Simulation summary

We ran transition-state theory on r2SCAN+rVV10 on Mo(CO)6 adsorbed on a full inhibitor layer of bis(dimethylamino)dimethylsilane (bound by SiMe2(NMe2)2 → SiC4H12N* + C2H6N*; 1.3 per nm²), less one molecule per cell, on clean W(110) (1.48 nm² cell) (remark: not checked against measurements; the adsorbed molecule has taken so much charge that it has all but reacted; with estimated vibrations) and found that its activation energy of non-dissociative desorption at 250 °C (Arrhenius) is 5.27 eV, its log10 A (s⁻¹), molecular desorption, 250 °C is 19.5, its log10 k_des (k_des in s⁻¹) for desorption of the intact molecule at 150 °C is -43.2, its log10 k_des (k_des in s⁻¹) for desorption of the intact molecule at 250 °C is -31.2 and its log10 k_des (k_des in s⁻¹) for desorption of the intact molecule at 350 °C is -23.1. We ran HSE06 (partly with r2SCAN force constants) + T-matrix and Boltzmann transport on a Ca(Si) center in 4H-CSi (space group P63mc) (4H polytype, quasi-cubic (k) Si site, charge +1, 3 unpaired electrons, no free-carrier scattering, 1e20 defects/cm³) (remark: the same calculation in r2SCAN missed its lab check on dopants that give free carriers; the defect's scattering is probably a little low; leaves out scattering by the defect's spin or reorientation; from a small supercell, whose images affect the defect strongly) and found that its defect contribution to the mean phonon scattering rate at 2 THz is 1.7 ns⁻¹, its defect contribution to the mean phonon scattering rate at 3 THz is 20 ns⁻¹, its defect contribution to the mean phonon scattering rate at 4 THz is 410 ns⁻¹, its defect contribution to the mean phonon scattering rate at 6 THz is 83 ns⁻¹, its defect contribution to the mean phonon scattering rate at 8 THz is 97 ns⁻¹ and its defect contribution to the mean phonon scattering rate at 12 THz is 110 ns⁻¹. When AlH3(NMe3) adsorbed on bare NiSi(010), in the setting Pnma, whose b is the shortest axis (coverage 0.89 per nm², reacted: split into AlC3H11N (on Ni and Si) and H (on Si), 1 Al-H bond opened) is calculated with vdW-DF2 (remark: not checked against measurements; the thin slab distorts; the surface is metastable, as it has a lower form; other products may be lower), the energy of reactive adsorption from the gas phase, negative for exothermic adsorption is -1.67 eV. When the ligand transfer O* + TiF4 → O-TiF3* + F*, which hands F to a top In atom (originally bonded to 5 O) on bare bixbyite-type In2O3(111) (1.78 nm² cell) is calculated with r2SCAN+rVV10 (remark: not checked against measurements; the ligand ends on another atom), the reaction energy from the separated reactants to the product is -1.57 eV and the reaction energy from the separated reactants to the product, at the best site found is -2.08 eV. When AlH2(N(CH3)3)(ads) → AlH(N(CH3)3)(ads) + H(ads) on Cu(111) is calculated with RPBE//rev-vdW-DF2 (remark: this method puts whole depositions too far uphill), the reaction energy at infinite separation of the adsorbed species is -0.07 eV. When the band of the rock of SiH3 bonded to Si (2 modes per cell) at the reacting site after the step SiH4(g) → SiH3* + H* (at two neighbouring top atoms (bare Si and bare Si)) on otherwise H-saturated Si(111) surface (1.2 nm² cell) is calculated with PBEsol (remark: not checked against measurements; the product may have lower forms), the infrared intensity per cell for polarization perpendicular to the surface is 0.0 km/mol. When the reaction [C4H10O3P]* + Mo(CO)6 → [C4H10O3P]Mo(CO)5* + CO at a full inhibitor layer of butylphosphonic acid (bound by BuPO3H2 → PC4H10O3* + ½ H2; 5.9 per nm²) on clean Mo(110) (1.54 nm² cell) is calculated with rev-vdW-DF2//r2SCAN+rVV10 (remark: not checked against measurements; from a constrained structure, not a true saddle), the saddle-point energy relative to the isolated reactants is 6.04 eV. We ran binary-encounter-Bethe (BEB) theory on Hartree-Fock orbitals with an ωB97M-V threshold on gaseous RhCl3 (name: rhodium trichloride) (remark: not checked against measurements; Hartree-Fock's electronic state may differ from DFT's; a ground state's spin is unsure) and found that its total electron impact ionisation cross-section at 100 eV is 13.4 Å², its total electron impact ionisation cross-section at 200 eV is 10.7 Å², its total electron impact ionisation cross-section at 500 eV is 6.33 Å² and its total electron impact ionisation cross-section at 1000 eV is 3.85 Å².